Simulation summary

Task: estimate the rev-vdW-DF2 result for CH₂C(C)CH on O-precovered Ru(0001) (3.9 O/nm²) (surface cell area 1.02 nm²).
Answer: shortest adsorbate-to-substrate C–Ru bond distance 1.95 Å, longest C–C bond in the adsorbed species 1.49 Å and maximum C-H bond length within the adsorbate 1.10 Å